First-principles data

formula; system; theory; remark; result
water attack that cleaves the Ti–N bond of the oxidized titanium nitride surface model TiF3-NH2 in an aqueous medium; +3 explicit H2O, pure H2O, hydrolysis; DLPNO-CCSD(T)/CBS//B3LYP-D4 plus ωB97M-V/SMD solvation; "this method missed its lab check; the metal has fewer neighbors than in many solids, so may react far more easily than its film; the metal may hold too few waters; ωB97M-V's barriers on metals are below measured ones"; "Gibbs energy barrier at 25 °C (largest rise from the reactants or any minimum reached first) 51.7 kJ/mol; log10 of the Eyring rate per bond in s⁻¹ (25 °C, in pure water) 3.7"
HF2⁻-induced splitting of Si(OSiH3)(OH)2-OSiH3 (SiO2 model cluster) at its Si–O bond under aqueous conditions; 4 additional explicit H₂O, etchant at 1 mol L⁻¹, alternative pathway (associative) rather than the lowest found; r2SCAN-D4/SMD//B3LYP-D4; this method missed its lab check; Gibbs energy barrier at 25 °C (largest rise from the reactants or any minimum reached first) 54.8 kJ/mol
breaking of the Si-O bond by H2O attack on Si(CH3)(OH)2-OSiH3 (a molecular model of low-k organosilicate) in aqueous media; microsolvated by 4 additional waters, in pure water, associative channel; ωB97M-V/SMD//B3LYP-D4; this method missed its lab check; "Gibbs energy barrier at 25 °C (largest rise from the reactants or any minimum reached first) 101.4 kJ/mol; log10 of the Eyring rate per bond in s⁻¹ (25 °C, in pure water) -5.0"
Si-C scission of SiF3-CH2NH2 by HF2⁻ in water, modelling a low-k film before or after plasma exposure; 3 additional explicit water molecules, 1 M etchant, associative mechanism; DLPNO-CCSD(T)/CBS//B3LYP-D4 plus ωB97M-V/SMD solvation; this method missed its lab check; "Gibbs energy barrier at 25 °C (largest rise from the reactants or any minimum reached first) 122.9 kJ/mol; log10 of the Eyring rate per bond in s⁻¹ (25 °C, 1 mol/L of etchant) -8.7"
Si nitride Si-N bond cleavage by H2PO4⁻ (Si(NH2)2(OH)-NH2 cluster, aqueous phase); 3 additional explicit H₂O, etchant at 1 mol L⁻¹, alternative pathway (associative) rather than the lowest found; ωB97M-V/SMD//B3LYP-D4; "this method missed its lab check; ωB97M-V's Si-N barriers are far below those from measured etch rates"; Gibbs energy barrier at 25 °C (largest rise from the reactants or any minimum reached first) 37.5 kJ/mol
acid hydrolysis of the Ti–N bond by aqueous H3O⁺ in the Ti(OH)3-NHTi(OH)3 cluster model of an oxidized titanium nitride surface; extra explicit H2O: 3, etchant: 1 mol/L, reaction type: hydrolysis; ωB97M-V/C-PCM//B3LYP-D4; "this method missed its lab check; rough, as its top isn't a saddle; the metal has fewer neighbors than in many solids, so may react far more easily than its film; the metal may hold too few waters; ωB97M-V's barriers on metals are below measured ones; forms with a further bridge, which can be much lower, were left out"; "Gibbs energy barrier at 25 °C (largest rise from the reactants or any minimum reached first) 31.5 kJ/mol; log10 of the Eyring rate per bond in s⁻¹ (25 °C, 1 mol/L of etchant) 7.3"
aqueous cleavage of the Ge-O bond of Ge(OH)3-OSiH3 (a cluster model of SiGe's oxide) by oxalic acid; 3 additional explicit water molecules, 1 M etchant, associative mechanism; PBE0-D3(BJ)/SMD//B3LYP-D4; this method missed its lab check; "Gibbs energy barrier at 25 °C (largest rise from the reactants or any minimum reached first) 52.2 kJ/mol; log10 of the Eyring rate per bond in s⁻¹ (25 °C, 1 mol/L of etchant) 3.7"
the aqueous cleavage of the In-O bond of [In(OH)3-OSi(OH)3]⁻ (a cluster model of a silicate of In) by H3PO4; 3 further explicit waters, etchant at 1 mol/L, a path on which the metal first binds the new group; ωB97M-V/C-PCM//B3LYP-D4; "this method missed its lab check; a structure keeps a stray imaginary mode; the metal has fewer neighbors than in many solids, so may react far more easily than its film; the metal may hold too few waters; ωB97M-V's barriers on metals are below measured ones; forms with a further bridge, which can be much lower, were left out"; Gibbs energy barrier at 25 °C (largest rise from the reactants or any minimum reached first) 48.7 kJ/mol
the aqueous cleavage of the Si-Si bond of SiH2(SiH3)-SiH3 (a cluster model of silicon) by OH⁻; 4 further explicit waters, etchant at 1 mol/L, associative path; DLPNO-CCSD(T)/CBS//B3LYP-D4 plus ωB97M-V/SMD solvation; this method missed its lab check; "Gibbs energy barrier at 25 °C (largest rise from the reactants or any minimum reached first) 58.8 kJ/mol; log10 of the Eyring rate per bond in s⁻¹ (25 °C, 1 mol/L of etchant) 2.5"
the aqueous cleavage of the Si-Ge bond of Si(OH)2-Ge on an edge of a ten-atom cage cut from silicon and capped with H, as on a (100) face, with Si elsewhere (a cluster model of SiGe) by water; 3 further explicit waters, in pure water, associative path; r2SCAN-D4/SMD//B3LYP-D4; "this method missed its lab check; ωB97M-V's barriers for Ge and SiGe are far above those from measured etch rates"; "Gibbs energy barrier at 25 °C (largest rise from the reactants or any minimum reached first) 46.9 kJ/mol; log10 of the Eyring rate per bond in s⁻¹ (25 °C, in pure water) 4.6"
the aqueous cleavage of the Al-O bond of Al(OH)2(H2O)-OSi(OH)3 (a cluster model of a silicate of Al) by acetic acid; 3 further explicit waters, etchant at 1 mol/L, an alternative to the lowest path found, a path on which the metal first binds the new group; ωB97M-V/C-PCM//B3LYP-D4; "this method missed its lab check; the metal has fewer neighbors than in many solids, so may react far more easily than its film; the metal may hold too few waters; ωB97M-V's barriers on metals are below measured ones; forms with a further bridge, which can be much lower, were left out"; Gibbs energy barrier at 25 °C (largest rise from the reactants or any minimum reached first) 58.8 kJ/mol
breaking of the Sc-N bond in a cluster model of ScN, Sc(OH)2(H2O)-NHSc(OH)2(H2O), by HF with H3O⁺ participation in the aqueous phase; 3 extra explicit H2O, [preassociated etchant] = 1 M, via initial coordination of the entering group to the metal; r2SCAN-D4/SMD//B3LYP-D4; "this method missed its lab check; the metal has fewer neighbors than in many solids, so may react far more easily than its film; the metal may hold too few waters; ωB97M-V's barriers on metals are below measured ones; forms with a further bridge, which can be much lower, were left out"; "Gibbs energy barrier at 25 °C (largest rise from the reactants or any minimum reached first) 38.5 kJ/mol; log10 of the Eyring rate per bond in s⁻¹ (25 °C, 1 mol/L of preassociated etchant) 6.0"
GeH2F-SiH3 + HO2⁻ reaction in aqueous solution (Ge–Si bond oxidation, SiGe cluster model); extra explicit H2O: 3, etchant: 1 mol/L, reaction type: multistep oxidation; DLPNO-CCSD(T)/CBS//B3LYP-D4 plus ωB97M-V/SMD solvation; "this method missed its lab check; counts from a minimum that may not be reached; ωB97M-V's barriers for Ge and SiGe are far above those from measured etch rates"; "Gibbs energy barrier at 25 °C (largest rise from the reactants or any minimum reached first, even off the path) 31.4 kJ/mol; log10 of the Eyring rate per bond in s⁻¹ (25 °C, 1 mol/L of etchant) 7.3"
the aqueous cleavage of the Zr-O bond of Zr(OSiH3)2(OH)-OSiH3 (a cluster model of a silicate of Zr) by HF with H3O⁺; 3 further explicit waters, etchant at 1 mol/L, its parts already together, a path on which the metal first binds the new group; ωB97M-V/SMD//B3LYP-D4; "this method missed its lab check; the metal has fewer neighbors than in many solids, so may react far more easily than its film; the metal may hold too few waters; ωB97M-V's barriers on metals are below measured ones; forms with a further bridge, which can be much lower, were left out"; "Gibbs energy barrier at 25 °C (largest rise from the reactants or any minimum reached first) 28.8 kJ/mol; log10 of the Eyring rate per bond in s⁻¹ (25 °C, 1 mol/L of preassociated etchant) 7.7"
aqueous oxidation of the Si-Si bond of SiHF2-SiH3 (a silicon cluster model) by H2O2 with F⁻; extra explicit H2O: 3, etchant: 1 M and preassociated, oxidation: multistep; LC-ωPBE-D3(BJ)/SMD//B3LYP-D4; this method missed its lab check; "Gibbs energy barrier at 25 °C (largest rise from the reactants or any minimum reached first, even off the path) 77.3 kJ/mol; log10 of the Eyring rate per bond in s⁻¹ (25 °C, 1 mol/L of preassociated etchant) -0.7"
Si–Si bond oxidation in Si(SiH3)F2-SiH3 (Si cluster model) by aqueous HO2⁻; extra explicit H2O: 6, etchant: 1 mol/L, reaction type: multistep oxidation; r2SCAN-D4/SMD//B3LYP-D4; "this method missed its lab check; another of the molecules may react from a side branch more easily"; "Gibbs energy barrier at 25 °C (largest rise from the reactants or any minimum reached first) 21.5 kJ/mol; log10 of the Eyring rate per bond in s⁻¹ (25 °C, 1 mol/L of etchant) 9.0"